As_2O≡Ga• near Al2O3 on cation-terminated In0.5Ga0.5As(001), 0.5 Å into the In0.5Ga0.5As from interface 2, the lower cation-terminated (001) face of In0.5Ga0.5As against Al2O3, total charge 0, reaction: Ga-H + HF → Ga-F + H2 by HISS + transition-state theory with a kT/h prefactor (remark: one path at one site in one model; not checked against measurements) => log10(k_reverse [s⁻¹]) at 125 °C, incl. ZPE 1.4, log10(k_reverse [s⁻¹]) at 400 °C, incl. ZPE 6.3
breaking of the Ga-N bond in [Ga(OH)3-NH2]⁻ (a model cluster for GaN under alkaline conditions) by HF in aqueous solution, explicit solvation by 3 further H2O, 1 mol dm⁻³ etchant, mechanism in which the metal first coordinates the new ligand by ωB97M-V/SMD//B3LYP-D4 (remark: this method missed its lab check; includes the metal's uptake of water; the metal may hold too few waters) => free energy of the pre-reaction complex with respect to the isolated reactants at 25 °C -59.6 kJ mol⁻¹, ΔG_TS1 relative to the sum of the isolated reactants (Ga–F bond making, T = 25 °C) -49.6 kJ mol⁻¹, Gibbs energy with respect to the infinitely separated reactants of the intermediate with the bond intact and a new group other than water coordinated to the metal at 25 °C -78.4 kJ mol⁻¹, Gibbs free energy change ΔG on going from the separated reactants to the second TS (Ga–N scission) at 25 °C -60.2 kJ mol⁻¹, G(product complex) − G(separated reactants) at 25 °C -63.2 kJ mol⁻¹
hexagonal ruthenium metal (space group P63/mmc), Cl(i) diffusion by r2SCAN+rVV10 on rescaled r2SCAN geometries (remark: not checked against measurements; the small cell strains the interstitial, raising its energy; the small cell strains the saddle, raising its energy) => classical energy barrier to three-dimensional migration (no ZPE) 0.91 eV, 3D diffusion barrier with r2SCAN zero-point correction 0.90 eV
gallium(III) phosphide, O(P), net spin moment: 0 μB for charge +1, 1 μB for charge 0 by r2SCAN (remark: other motions may carry the capture; this level is far from its measurements; such barriers missed their lab check, and real ones can be far lower) => Marcus barrier height for electron trapping at the defect with charge +1 0.16 eV
the gas-phase dissociative electron attachment e⁻ + Zn(Me-amd)2 → Zn(Me-amd) + Me-amd⁻, Me-amd: N,N'-dimethylacetamidinato by PBE0-D3(BJ)//ωB97X-D3(BJ) (remark: not checked against measurements) => minimum energy thermochemically required for the reaction at 0 K 2.00 eV
reaction of [Ge(OH)6]²⁻ with H3PO4 in water to give [Ge(HPO4)(OH)4]²⁻ plus 2 H2O, ligand, in any protonation state: phosphate by PBE0-D3(BJ)/SMD//B3LYP-D4 with no outer waters (remark: not checked against measurements, and ωB97M-V/SMD's mean absolute error on binding constants is 8.1 log units) => base-10 logarithm of the equilibrium constant at 25 °C 24.6
gas-phase ion-pair formation e⁻ + Si(NEt2)2 → Si(NEt2)⁻ + NEt2⁺ (rearranged) + e⁻ by B2GP-PLYP-D3(BJ)//ωB97X-D3(BJ) (remark: not checked against measurements; a ground state's spin is unsure) => minimum energy thermochemically required for the reaction at 0 K 8.46 eV
hydroxyl-covered monoclinic ZrO2(-111) with a bridging OH density of 4.5 × 10¹⁴ cm⁻², O atom (bonded to C, and to Zr of the surface; accepting an H bond from O) of intact adsorbed HCOOH, θ = 0.75 nm⁻² by PBEsol ΔSCF on r2SCAN+rVV10 geometries (remark: not checked against measurements; at best metastable, as a reacted form is lower; a bond of the surface opens) => O 1s binding energy shift relative to O bonded to C in gas-phase HCOOH -3.11 eV